{"formula": "HfCuZn2", "sg": "F-43m", "xc": "HSE12", "elastic stiffness constant C44 [GPa]": 68.70, "Poisson's ratio (Voigt–Reuss–Hill average)": 0.324, "polycrystalline P-wave velocity [km/s]": 4.216, "transverse acoustic velocity vT in polycrystalline form [km/s]": 2.150, "ΘD (elastic) [K]": 288.6}
{"formula": "BaFeO3", "sg": "Pm-3m, no. 221", "case": "(001) biaxial strain, ε = -0.75%", "xc": "HSE06", "wavenumber of the lowest-lying optical phonon at the Brillouin zone centre (negative if imaginary) [1/cm]": 110.9}